DFT results

CdGeK2S3Se [Cm, no. 8] / HSE / average volume per atom 26.1 Å³/atom